When diffusion of the pair of substitutional S and a vacancy on Ru sites along the Σ9 (221)[1-10] symmetric tilt grain boundary in CsCl-type RuAl is calculated with RPBE (remark: not checked against measurements; the defect's lowest form includes an antisite, and might come apart), the segregation energy relative to the same defect in bulk RuAl (negative = favourable) is -1.85 eV.
We ran LAK on r2SCAN geometries on an O atom (bonded to 2 In and 2 Zn; 3.09 Å from the defect) at interstitial H (charge -1; as H on metal; nearest metals In at 2.0 Å, In at 2.1 Å, In at 2.8 Å, In at 3.0 Å and Zn at 3.0 Å) in amorphous In-Zn oxide (In:Zn = 2:1) (remark: such values missed their lab check; a learned potential made the glass; usually not the lowest form at this charge; includes a lasting rearrangement of the glass) and found that its C_Q (e²qQ/h) of ¹⁷O is 2.08 MHz.
We ran transition-state theory on r2SCAN+rVV10 on one HF molecule in a-GeO2 (one amorphous cell, at the diffusion path's bottleneck, nearest atom 3.02 Å from its center in the gas-free matrix, minimum penetrant–matrix distance H–O 2.35 Å) (remark: not checked against measurements; a learned potential made the glass; may hold only below about 10^1 Pa; a lower path may be missing; uncertain by an order of magnitude or more; a real film may be far more permeable) and found that its common logarithm of that cell's permeation coefficient in mol/(m s Pa) for a dilute gas at 25 °C is -8.9.
When a Ga atom (bonded to 4 O; 2.57 Å from the defect) at two interstitial H from a split H2 (charge 0; as one H on metal and a hydroxyl; the metals nearest to either H are Zn at 1.7 Å, Zn at 1.7 Å, Zn at 2.3 Å, Ga at 2.4 Å and Ga at 2.6 Å) in InGaZnO4 (amorphous, low density, 5.53 g/cm³) is calculated with DFT-r2SCAN (remark: such values missed their lab check; a learned potential made the glass), the NQCC C_Q for Ga-71 is 9.0 MHz and the quadrupole asymmetry parameter η is 0.85.
We ran optB88-vdW//rev-vdW-DF2 on the reaction HfCp(NH)Cl* → Hf(HCl)CpN* on Hf/N-terminated HfN(100) (remark: the same calculation in rev-vdW-DF2 missed its lab check; probably too high; no saddle, and the path may rise further; a reactant or product has no intact minimum) and found that its energy barrier of the proposed pathway from the adsorbed reactant is 3.68 eV.
When a Zr dopant on a Si site adjacent to a S dopant on an O site in alpha-quartz SiO2 (space group P3221) (charge +3, spin 1/2, about C1 symmetry, nucleus: O with 2 Si at 1.62 to 1.63 Å, 2.77 Å from the atom with the most spin) is calculated with DFT-HSE06, the oxygen-17 hyperfine interaction tensor eigenvalue closest to zero is -13.3 MHz, the intermediate-magnitude principal value of the ¹⁷O hyperfine tensor is -13.4 MHz, the largest-magnitude principal value of the ¹⁷O hyperfine tensor is -31.5 MHz and the core-polarization contribution to the ¹⁷O isotropic hyperfine coupling constant is 4.52 MHz.
When the etch step *OH + *OH → *O + H2O(g) (H2O forming from OH and a neighbouring OH; once the site has reacted with 2 HCl) on bare β-Ga2O3(010) (1.37 nm² cell) is calculated with RPBE//r2SCAN+rVV10 (remark: not checked against measurements; a higher saddle may lie on the way; includes a rearrangement after desorption; the initial surface may have a lower form; the saddle covers only a later part of the step; the surface is metastable, as it has a lower form), the maximum energy increase from any state to any later state along the reaction path, counting desorption is 2.00 eV.
When an O atom (bonded to 1 In, 1 Ga and 1 Zn; 3.14 Å from the defect) at interstitial H (charge -1; as H on metal; nearest metals In at 1.8 Å, In at 2.2 Å, Ga at 2.7 Å, Zn at 2.8 Å and Ga at 2.9 Å) in amorphous oxide with a metal composition of In:Ga:Zn = 2:1:2 is calculated with LAK on r2SCAN geometries (remark: such values missed their lab check; a learned potential made the glass; usually not the lowest form at this charge), the C_Q (e²qQ/h) of ¹⁷O is 3.84 MHz.
When the protonolysis reaction WH(O)F3(g) + H2(g) → WH2(O)F2(g) + HF(g) is calculated with transition-state theory with Eckart tunneling on PBE0-D3(BJ)//ωB97X-D3(BJ) (ωB97X-V for some structures) (remark: the same calculation in ωB97M-V missed its lab check on rates), the log10 k_HPL at 100 °C (k in cm³/molecule/s) is -32.1, the log10 k_HPL at 200 °C (k in cm³/molecule/s) is -27.9, the log10 k_HPL at 300 °C (k in cm³/molecule/s) is -25.1 and the log10 k_HPL at 400 °C (k in cm³/molecule/s) is -23.2.
We ran ωB97M-V/C-PCM//B3LYP-D4 on the aqueous cleavage of the Si-O bond of Si(OSiH3)(OH)F-OSiH3 (a cluster model of SiO2) by F⁻ with NH4⁺ (3 further explicit waters, etchant at 1 mol/L, its parts already together, associative path) (remark: this method missed its lab check) and found that its Δ‡G at 25 °C (greatest increase from the reactants or any preceding local minimum) is 59.3 kJ/mol and its log10 of the Eyring rate constant per bond (s⁻¹) at 25 °C and 1 M preassociated etchant is 2.4.
When the reaction CH2C(O)CHCCH* → CH2CCHCCH* + O* on Al/Ir-terminated IrAl(110) precovered with 11.7 Al per nm² (1.02 nm² cell) is calculated with rev-vdW-DF2 (remark: not checked against measurements; the surface itself rearranges; an adsorbed state may be short-lived), the ΔEr (each adsorbed species calculated separately) is -0.82 eV.
We ran r2SCAN+rVV10 with HSE06 band edges on interstitial C in Mg3CdTe4 (space group P-43m) (an ordered alloy) (remark: a lower state may be missing; spin-orbit coupling matters here, and is left out; the host's gap may be too narrow) and found that its (1+/0) charge transition level above the VBM is 0.79 eV, its (1+/0) charge transition level below the CBM is 1.96 eV, its (0/1-) charge transition level above the VBM is 1.98 eV and its (0/1-) charge transition level below the CBM is 0.77 eV.
When Si diffusion along the Σ11 (113)[1-10] symmetric tilt grain boundary in fcc Rh is calculated with RPBE (remark: the same calculation in r2SCAN missed its lab check), the Si_Rh–V_Rh pair migration barrier along [1-10] is 1.11 eV, the Si_Rh–V_Rh pair migration barrier along [33-2] is 1.22 eV, the Em of the Si interstitial/interstitialcy along [1-10] is 2.25 eV and the Em of the Si interstitial/interstitialcy along [33-2] is 2.34 eV.
We ran PBEsol ΔSCF on r2SCAN+rVV10 geometries on an N atom (bonded to C and N, and to Co of the surface) of intact adsorbed 1,2,4-triazole on bare Co(0001) (coverage 1.19 per nm²) (remark: not checked against measurements) and found that its core-level N 1s binding-energy shift (relative to N bonded to C and N in gaseous triazole, after adding the adsorbate-free surface's work function) is -0.53 eV.
We ran DFT-r2SCAN on N in an interstitial position in luzonite Ga3AlAs4 (ordered phase of the alloy) (remark: the spin is unsure; a lower state may be missing) and found that its unpaired-electron count n_unp at a net charge of 0 is 1, its unpaired-electron count n_unp at a net charge of -1 is 0.0 and its μ_N in the PAW sphere at defect charge state q = 0 is 0.06 μB.
We ran r2SCAN molecular dynamics on one impact of a neutral 50 eV Ar atom on rearranged form of amorphous Si3N4 with NH2 and NH (incident at 55° from the normal, on a line that passes 1.34 Å from H 2.4 Å below the top and 1.36 Å from N 3.0 Å below the top, slab at 0 K) (remark: not checked against measurements; one trajectory, not a mean; a learned potential made the glass) and found that its number of unrestored bonds in the slab between the remaining atoms, after relaxing is 1 and its count of newly formed bonds among the remaining slab atoms after relaxation is 1.
We ran CCSD(T)//ωB97X-D3(BJ) on gas-phase abstraction from NbCl5 by GeH3 to form NbCl4 and GeH3Cl (remark: the same calculation in ωB97M-V missed its lab check on transition metals' reaction enthalpies) and found that its ΔH_rxn at 298 K is -127.6 kJ/mol.
When an H atom (neighbours Ga at 1.60 Å (which has 3 O), Ga at 2.02 Å (3 O); nearest O at 2.60 and 2.70 Å) at an O vacancy holding one H (charge 0; as H on metal; the missing O was bonded to 2 Ga and 2 Zn; nearest metals Ga at 1.7 Å, Ga at 1.9 Å, Zn at 2.2 Å, Zn at 2.4 Å and Zn at 3.5 Å) in amorphous Ga-Zn-O with Ga:Zn = 1:1 is calculated with HSE06 on r2SCAN geometries (remark: a learned potential made the glass; this form is never the stable one in HSE06), the s contribution to the local spin moment in the PAW sphere is 0.017 electrons.
When monoclinic (P21/c) Hf0.5Zr0.5O2 with Al on 3.12% of the cation sites and H on 1.56% of the anion sites (stress-free, one quasi-random Zr16Hf15AlO63H cell) is calculated with DFT (LDA) (remark: not checked against measurements), the minimum pseudocubic lattice parameter is 5.065 Å, the second-longest pseudocubic lattice parameter is 5.145 Å and the largest pseudocubic lattice parameter is 5.235 Å.
We ran DFT-r2SCAN on an In vacancy near the interface of pseudomorphic In0.5Ga0.5As on InP(001) (5.1 Å into the In0.5Ga0.5As from interface 1, at a site bonded to 4 As) (remark: one site in one model; a metastable level in HSE06; the same calculation in HSE06 missed its lab check) and found that its E(-1/-2) − EV, with EV of In0.5Ga0.5As is 0.18 eV.
We ran RPBE ΔSCF on r2SCAN+rVV10 geometries on an O atom (in O3Ru; bonded to Ru, and to Si and Co of the surface) of reacted RuO4 (split into O3Ru (on Co and Si) and O (on Co and Si)) on bare CoSi2(111), ending in a Si-Co-Si trilayer (coverage 0.91 per nm²) (remark: its lab check passed, but had no case like this; other products may be lower) and found that its O 1s core-level binding energy (CLBE, Fermi-level reference, aligned to one measured peak) is 530.45 eV.
When a S dopant on a N site adjacent to a Ca dopant on a Ga site in hexagonal GaN (net spin moment: 1 μB for charge +1, 0 μB for charge 0) is calculated with DFT-HSE06 (remark: the carrier changes its orbital on the way; from an extrapolated curve; such barriers missed their lab check, and real ones can be far lower), the classical hole capture barrier at charge 0 from the configuration coordinate diagram is 0.03 eV.
When Y on Hf's site in HfO2 (space group Pca21) (charge +1, spin 1, about C1 symmetry) is calculated with DFT-HSE06 (remark: a lower, rearranged state exists; the defect's images may have set the spin's place; the electron may be partly the host's own), the total spin-up minus spin-down population of the Hf atoms is -0.08 electrons, the total spin-up minus spin-down population of the O atoms is 2.07 electrons and the total spin-up minus spin-down population of the Y atoms is 0.00 electrons.
We ran LAK on r2SCAN geometries on a Ga atom (bonded to 5 O; 3.51 Å from the defect) at an O vacancy with one H 3.8 Å away (charge -1; as H on metal; the missing O was bonded to 1 Ga and 2 Zn; the metals nearest to the vacant site are In at 1.6 Å, In at 1.8 Å, Zn at 1.9 Å, Zn at 3.5 Å and In at 3.6 Å) in amorphous oxide with a metal composition of In:Ga:Zn = 5:1:3 (remark: such values missed their lab check; a learned potential made the glass; it may ionize in a larger cell; metals trap two of the electrons, and in HSE06 such forms are almost never as stable as charge +1) and found that its NQCC C_Q for Ga-71 is -24.6 MHz.
When the reaction SiHCl3* → SiHCl2* + Cl* on Si-terminated MnP-type RhSi(011) (axes b < a < c) precovered with 10.1 F per nm² (1.58 nm² cell) is calculated with harmonic transition-state theory on optB88-vdW//rev-vdW-DF2 (remark: the same calculation in rev-vdW-DF2 missed its lab check on clean surfaces' barriers; the layer has a lower arrangement that the search missed; the surface itself rearranges; counts from the reactant's rearranged layer; the top may be too high, as its layer is in a higher form than the reactant's; may include a further rebuilding of the surface), the common logarithm of the reaction probability per surface collision from the gas phase at 300 °C, layer blocking not included is -17.0.
When the H-transfer step from adsorbed NH2NH to the Pt(111) surface, NH2NH* → NH2N* + H* is calculated with rev-vdW-DF2, the TS N···H distance (bond cleavage) is 1.52 Å, the TS imaginary mode frequency with a frozen slab (absolute value) is 1087 cm^-1, the q_ads(TS), net Bader charge is -0.04 e and the ZPE correction to Ea,fwd is -0.19 eV.
We ran HSE06 on r2SCAN geometries on a Ga atom (neighbours O at 1.82, 1.89 and 1.89 Å; H at 1.58 Å; nearest metal In at 2.87 Å; 1.58 Å from the defect) at an O vacancy holding one H (charge 0; as H on metal; the missing O was bonded to 1 In and 2 Ga; nearest metals Ga at 1.8 Å, Ga at 1.9 Å, In at 2.5 Å, In at 3.3 Å and Ga at 3.4 Å) in amorphous In-Ga-O with In:Ga = 1:2 (remark: a learned potential made the glass; this form is never the stable one in HSE06) and found that its s contribution to the local spin moment in the PAW sphere is 0.034 electrons, its p-orbital spin population in the atom's PAW sphere is 0.036 electrons and its d component of the site-projected spin magnetisation (PAW sphere) is 0.002 electrons.
We ran DFT-HSE06 on Mg on Ga's site next to Mg on Ga's site in zinc-blende GaP (space group F-43m) (charge -1, spin 1/2, about C2v symmetry, nucleus: P with 4 Ga at 2.36 to 2.37 Å, 7.71 Å from the atom with the most spin, mean of 2 alike) (remark: probably depends on the cell's size; the isotropic part lacks core polarization) and found that its isotropic component of the phosphorus-31 hyperfine tensor is 8.36 MHz and its dipolar ³¹P hyperfine coupling T (A∥ = A_iso + 2T) is 10.6 MHz.
When an F atom (bonded to Sn of the surface) of reacted MoF6 (split into F5Mo (on O and Sn) and F (on Sn)) on pristine rutile SnO2(110) (θ = 0.78 nm⁻²) is calculated with HSE06 ΔSCF on r2SCAN+rVV10 geometries (remark: not checked against measurements; other products may be lower), the EB(F 1s) − EB(F 1s, F bonded to Mo in MoF6 gas) is -3.48 eV.
We ran transition-state theory with Eckart tunneling on PBE0-D3(BJ)//ωB97X-D3(BJ) on the gas-phase insertion reaction of GeH2 with TiI4 giving Ti(GeH2I)I3 (remark: the same calculation in ωB97M-V missed its lab check on rates; in ωB97M-V at 300 °C it's limited by collisions, so only an upper bound; overstated, as the saddle lies below the reactants; may be far slower at low pressure) and found that its log10 k_HPL at 100 °C (k in cm³/molecule/s) is -9.6, its log10 k_HPL at 200 °C (k in cm³/molecule/s) is -9.5, its log10 k_HPL at 300 °C (k in cm³/molecule/s) is -9.5 and its log10 k_HPL at 400 °C (k in cm³/molecule/s) is -9.4.
We ran DFT-r2SCAN on migration of the Sn interstitial in cubic CaF2 (path: the lowest for long-range travel, charge 0) (remark: depends on the cell's size; a rival form or path lies close; not checked against measurements) and found that its activation energy for migration under hydrostatic strain, volume change -1.5% is 1.195 eV, its minimum hopping barrier among orientations at ε_biaxial = -2% in the (001) plane is 1.048 eV, its Em under [110] uniaxial stress at -1% strain (most favourable orientation) is 1.075 eV and its Em under [110] uniaxial stress at +1% strain (most favourable orientation) is 1.011 eV.
When H in an interstitial position adjacent to an Y dopant on an Al site in corundum (Al2O3) (charge 0, spin 1/2, about C1 symmetry, nucleus: O with 4 Al at 1.85 to 1.98 Å and 1 H at 2.06 Å, 2.06 Å from the atom with the most spin) is calculated with DFT-HSE06 (remark: this charge is never the stable one), the ¹⁷O hyperfine coupling (Axx + Ayy + Azz)/3 is -38.3 MHz, the electron–nuclear dipolar coupling constant T for ¹⁷O (A∥ = A_iso + 2T) is -8.99 MHz, the CQ(¹⁷O) is 2.25 MHz, the η is 0.64, the Voronoi spin population of the atom is 0.049 electrons and the atomic s spin population ρs (PAW sphere) is 0.005 electrons.